crystal; symmetry; case; theory; remark; result
HfO2; Pca21; La on Hf's site next to Ta on Hf's site, charge -1, spin 1/2, about C1 symmetry; PBEsol on HSE06 geometries; the electron may be partly the host's own; "summed spin population Σρ(Hf) 0.12 electrons; summed spin population Σρ(La) 0.03 electrons; summed spin population Σρ(O) 0.29 electrons; summed spin population Σρ(Ta) 0.56 electrons"
HfZrO4; Pc; N on O's site next to Y on Hf's site, polar orthorhombic phase, Hf and Zr in alternate (001) planes, charge +3, spin 1/2, on the O site with 2 Hf and 1 Zr at a mean 2.11 Å, about C1 symmetry; PBEsol on HSE06 geometries; -; "summed spin population Σρ(Hf) 0.01 electrons; summed spin population Σρ(N) 0.48 electrons; summed spin population Σρ(O) 0.46 electrons; summed spin population Σρ(Y) 0.03 electrons; summed spin population Σρ(Zr) 0.03 electrons"
bixbyite diindium trioxide; #206; complex of a substitutional Hf impurity at the In site and a substitutional Mg impurity at the In site, q = +1, S = 1/2, 6-fold and 6-fold coordinated In sites with mean O–In distances of 2.18 and 2.19 Å, approximate C1 symmetry; DD-PBE0 on HSE06 geometries; -; "summed spin population Σρ(Hf) 0.00 electrons; summed spin population Σρ(In) -0.03 electrons; summed spin population Σρ(Mg) 0.00 electrons; summed spin population Σρ(O) 1.03 electrons"